First-principles data

With PBEsol on HSE06 geometries, we obtain for a defect pair of lanthanum substituting for hafnium and the hydrogen interstitial in monoclinic HfO2 (charge -1, spin 1/2, about C1 symmetry, nucleus: Hf with 7 O at 2.03 to 2.26 Å and 1 H at 2.37 Å, with the most spin) (remark: this charge is never the stable one) a Voronoi atomic spin population ρ of 0.253 electrons.
With r2SCAN on HSE06 geometries, we obtain for a defect pair of the hydrogen interstitial and the nitrogen interstitial in 4H-SiC in P63mc, #186 (4H polytype, charge +1, spin 1/2, about Cs symmetry, nucleus: Si with 1 N at 1.77 Å and 3 C at 1.82 to 1.88 Å, 1.77 Å from the atom with the most spin) a Voronoi atomic spin population ρ of 0.004 electrons.
Calculations on germanium substituting for nitrogen in β-Si3N4 (charge +2, spin 1/2, on the N site with 3 Si at a mean 1.73 Å, about C1 symmetry, nucleus: Si with 3 N at 1.69 to 1.72 Å and 1 Ge at 2.23 Å, 2.23 Å from the atom with the most spin) with hybrid DFT (HSE06) (remark: this charge is never the stable one) yield a Voronoi atomic spin population ρ of 0.031 electrons, a s contribution to the site's PAW-sphere spin magnetisation of 0.002 electrons, a PAW-sphere p spin population of the atom of 0.010 electrons and an integrated d spin density inside the atomic PAW sphere of 0.005 electrons.
With hybrid DFT (HSE06), we obtain for B on Si's site next to In on Si's site in diamond cubic Si in Fd-3m (charge -1, spin 1/2, about C3v symmetry, nucleus: Si with 3 Si at 2.32 to 2.35 Å and 1 In at 2.56 Å, 4.19 Å from the atom with the most spin, mean of 3 alike) a Voronoi atomic spin population ρ of 0.023 electrons, a PAW-sphere p spin population of the atom of 0.009 electrons and an integrated d spin density inside the atomic PAW sphere of 0.001 electrons.
With PBEsol on HSE06 geometries, we obtain for a defect pair of arsenic substituting for silicon and the fluorine interstitial in quartz (SiO2) in P3221, #154 (charge -1, spin 1/2, about C1 symmetry, nucleus: Si with 4 O at 1.60 to 1.63 Å, 3.07 Å from the atom with the most spin) (remark: this charge is never the stable one) a Voronoi atomic spin population ρ of 0.007 electrons.